Computed values

hydroxylated monoclinic HfO2(-111), with 2.3 terminal OH and 2.3 bridging OH per nm², surface O atom (bonded to 3 Hf, and to Si of the adsorbate; 1.4 Å below the adsorbate-free surface's top heavy atom) beside the adsorbed product of the step O-SiH2(NHtBu)* + H2O → O-SiH2(OH)* + tBuNH2 (earlier: SiH2(NHtBu)2 binds at O-H and loses NHtBu as tBuNH2), coverage 0.76 per nm² / HSE06 ΔSCF on r2SCAN+rVV10 geometries (remark: its lab check passed, but had no case like this; the product may have lower forms) / core-level O 1s binding energy (from the vacuum level of the adsorbate-free surface, calibrated to one measured line): 535.75 eV / core-level O 1s binding-energy shift (relative to the substrate's own line): 0.55 eV
(101) surface of α-cristobalite SiO2 with a single-silanol density of 4.9 nm⁻², surface O atom (bonded to H and Si, and to Al of the adsorbate; level with the adsorbate-free surface's top heavy atom) beside the adsorbed product of the step O-AlMe(OiPr)* → O-AlHMe* + Me2C=O (earlier: AlMe2(OiPr) monomer binds at O-H and loses Me as CH4), 0.61 nm⁻² coverage / PBEsol ΔSCF on r2SCAN+rVV10 geometries (remark: its lab check passed, but had no case like this; the product may have lower forms) / core-level O 1s binding energy (from the vacuum level of the adsorbate-free surface, calibrated to one measured line): 539.91 eV / core-level O 1s binding-energy shift (relative to the substrate's own line): 1.97 eV
hydroxyl-terminated wurtzite ZnO(0001) with bridging OH at a surface density of 5.6 nm⁻², surface O atom (bonded to H and Zn, and to Sn of the adsorbate; donating an H bond to O; 0.6 Å above the adsorbate-free surface's top heavy atom) beside the adsorbed product of the step O-H* + Sn(iPr)(NMe2)3 → O-Sn(iPr)(NMe2)2* + HNMe2, 0.92 nm⁻² coverage / HSE06 ΔSCF on r2SCAN+rVV10 geometries (remark: its lab check passed, but had no case like this; the slab has an unscreened polarization field; the slab's own field lowers the top's lines by roughly 0.2 eV against the substrate's; the product may have lower forms) / core-level O 1s binding energy (from the vacuum level of the adsorbate-free surface, calibrated to one measured line): 534.74 eV / core-level O 1s binding-energy shift (relative to the substrate's own line): 1.63 eV
clean rutile TiO2(110) surface, surface O atom (bonded to 2 Ti, and to Mo of the adsorbate; 0.1 Å above the adsorbate-free surface's top heavy atom) beside reacted MoO2Cl2 (split into ClMoO2 (on O and Ti) and Cl (on Ti)), 0.87 nm⁻² coverage / PBEsol ΔSCF on r2SCAN+rVV10 geometries (remark: its lab check passed, but had no case like this; other products may be lower) / core-level O 1s binding energy (from the vacuum level of the adsorbate-free surface, calibrated to one measured line): 537.01 eV / core-level O 1s binding-energy shift (relative to the substrate's own line): 0.89 eV